1. rocksalt zirconium monocarbide(100) surface, slab: large: the study of adsorption in BEEF-vdW (on RPBE's structures) spread of the adsorption energy of H over BEEF-vdW's ensemble 0.11 eV
2. cubic SnNiCoSc(110) surface (#216): the study of adsorption in BEEF-vdW (on RPBE's structures) spread of the adsorption energy of H over BEEF-vdW's ensemble 0.07 eV, spread of the adsorption energy of CH3 over BEEF-vdW's ensemble 0.13 eV, spread of the adsorption energy of H less that of CH3 over BEEF-vdW's ensemble 0.07 eV
3. tetragonal NbZr<sub>2</sub>Si<sub>2</sub>(211) surface (#127): the study of adsorption in BEEF-vdW (on RPBE's structures) spread of the adsorption energy of H over BEEF-vdW's ensemble 0.06 eV
4. cubic TaHf<sub>2</sub>N<sub>4</sub>(100) surface (#227): the study of adsorption in BEEF-vdW (on RPBE's structures) spread of the adsorption energy of H over BEEF-vdW's ensemble 0.21 eV
5. MoPt3 (Pm-3m), (111) surface: the study of adsorption in BEEF-vdW (on RPBE's structures) spread of the adsorption energy of H over BEEF-vdW's ensemble 0.13 eV, spread of the adsorption energy of O over BEEF-vdW's ensemble 0.27 eV, spread of the adsorption energy of H less that of O over BEEF-vdW's ensemble 0.38 eV
6. rhombohedral Cu<sub>6</sub>Pd(10-17) surface (#166): the study of adsorption in BEEF-vdW (on RPBE's structures) spread of the adsorption energy of H over BEEF-vdW's ensemble 0.10 eV, spread of the adsorption energy of CO over BEEF-vdW's ensemble 0.12 eV, spread of the adsorption energy of H less that of CO over BEEF-vdW's ensemble 0.06 eV
7. tetragonal AlCr<sub>4</sub>(100) surface (#87), slab: large: the study of adsorption in BEEF-vdW (on RPBE's structures) spread of the adsorption energy of H over BEEF-vdW's ensemble 0.13 eV, spread of the adsorption energy of N over BEEF-vdW's ensemble 0.35 eV, spread of the adsorption energy of H less that of N over BEEF-vdW's ensemble 0.24 eV
8. AlMoB MAB phase(010) surface (#63): the study of adsorption in BEEF-vdW (on RPBE's structures) spread of the adsorption energy of H over BEEF-vdW's ensemble 0.14 eV, spread of the adsorption energy of CO over BEEF-vdW's ensemble 0.30 eV, spread of the adsorption energy of H less that of CO over BEEF-vdW's ensemble 0.25 eV
9. orthorhombic CuTi<sub>3</sub>O(130) surface (#63): the study of adsorption in BEEF-vdW (on RPBE's structures) spread of the adsorption energy of H over BEEF-vdW's ensemble 0.07 eV
10. tetragonal W<sub>3</sub>B<sub>2</sub>(201) surface (#127): the study of adsorption in BEEF-vdW (on RPBE's structures) spread of the adsorption energy of H over BEEF-vdW's ensemble 0.07 eV
11. hexagonal Nb<sub>3</sub>S<sub>4</sub>(10-10) surface (#176): the study of adsorption in BEEF-vdW (on RPBE's structures) spread of the adsorption energy of H over BEEF-vdW's ensemble 0.09 eV, spread of the adsorption energy of CO over BEEF-vdW's ensemble 0.16 eV, spread of the adsorption energy of H less that of CO over BEEF-vdW's ensemble 0.13 eV
12. LiHfNi4 (F-43m), (100) surface: the study of adsorption in BEEF-vdW (on RPBE's structures) spread of the adsorption energy of H over BEEF-vdW's ensemble 0.07 eV, spread of the adsorption energy of Cl over BEEF-vdW's ensemble 0.14 eV, spread of the adsorption energy of H less that of Cl over BEEF-vdW's ensemble 0.16 eV
13. orthorhombic BeFeB(101) surface (#62), slab: large: the study of adsorption in BEEF-vdW (on RPBE's structures) spread of the adsorption energy of H over BEEF-vdW's ensemble 0.11 eV
14. kingstonite (Rh<sub>3</sub>S<sub>4</sub>), (001) surface, slab: large: the study of adsorption in BEEF-vdW (on RPBE's structures) spread of the adsorption energy of H over BEEF-vdW's ensemble 0.19 eV
15. orthorhombic IrB<sub>2</sub> (iridium diboride) (#59), (110) surface: the study of adsorption in BEEF-vdW (on RPBE's structures) spread of the adsorption energy of H over BEEF-vdW's ensemble 0.05 eV, spread of the adsorption energy of CO over BEEF-vdW's ensemble 0.22 eV, spread of the adsorption energy of H less that of CO over BEEF-vdW's ensemble 0.18 eV
16. Nb3Rh (Pm-3n), (100) surface: the study of adsorption in BEEF-vdW (on RPBE's structures) spread of the adsorption energy of H over BEEF-vdW's ensemble 0.05 eV
17. monoclinic Ag<sub>2</sub>Te<sub>2</sub>S(001) surface (#12): the study of adsorption in BEEF-vdW (on RPBE's structures) spread of the adsorption energy of H over BEEF-vdW's ensemble 0.09 eV, spread of the adsorption energy of S over BEEF-vdW's ensemble 0.14 eV, spread of the adsorption energy of H less that of S over BEEF-vdW's ensemble 0.12 eV
18. niobium indium carbide MAX phase(0001) surface (#194): the study of adsorption in BEEF-vdW (on RPBE's structures) spread of the adsorption energy of H over BEEF-vdW's ensemble 0.08 eV, spread of the adsorption energy of OH over BEEF-vdW's ensemble 0.30 eV, spread of the adsorption energy of H less that of OH over BEEF-vdW's ensemble 0.24 eV
19. Rh3Te8 (R-3), (10-11) surface: the study of adsorption in BEEF-vdW (on RPBE's structures) spread of the adsorption energy of H over BEEF-vdW's ensemble 0.09 eV, spread of the adsorption energy of S over BEEF-vdW's ensemble 0.09 eV, spread of the adsorption energy of H less that of S over BEEF-vdW's ensemble 0.11 eV
20. orthorhombic Ga<sub>8</sub>Ni<sub>3</sub>Dy<sub>3</sub>(001) surface (#71): the study of adsorption in BEEF-vdW (on RPBE's structures) spread of the adsorption energy of H over BEEF-vdW's ensemble 0.04 eV, spread of the adsorption energy of CO over BEEF-vdW's ensemble 0.16 eV, spread of the adsorption energy of H less that of CO over BEEF-vdW's ensemble 0.15 eV
21. orthorhombic Ir<sub>5</sub>Ru(131) surface (#65): the study of adsorption in BEEF-vdW (on RPBE's structures) spread of the adsorption energy of H over BEEF-vdW's ensemble 0.09 eV, spread of the adsorption energy of S over BEEF-vdW's ensemble 0.22 eV, spread of the adsorption energy of H less that of S over BEEF-vdW's ensemble 0.16 eV
22. orthorhombic Nb<sub>7</sub>B<sub>4</sub>C<sub>4</sub>(001) surface (#71): the study of adsorption in BEEF-vdW (on RPBE's structures) spread of the adsorption energy of H over BEEF-vdW's ensemble 0.21 eV, spread of the adsorption energy of OH over BEEF-vdW's ensemble 0.27 eV, spread of the adsorption energy of H less that of OH over BEEF-vdW's ensemble 0.11 eV
23. HoFeSi3 (I4mm), (112) surface: the study of adsorption in BEEF-vdW (on RPBE's structures) spread of the adsorption energy of H over BEEF-vdW's ensemble 0.08 eV, spread of the adsorption energy of CH3 over BEEF-vdW's ensemble 0.13 eV, spread of the adsorption energy of H less that of CH3 over BEEF-vdW's ensemble 0.07 eV
24. trigonal Pd<sub>2</sub>CsTe<sub>3</sub>(0001) surface (#164): the study of adsorption in BEEF-vdW (on RPBE's structures) spread of the adsorption energy of H over BEEF-vdW's ensemble 0.11 eV, spread of the adsorption energy of S over BEEF-vdW's ensemble 0.10 eV, spread of the adsorption energy of H less that of S over BEEF-vdW's ensemble 0.14 eV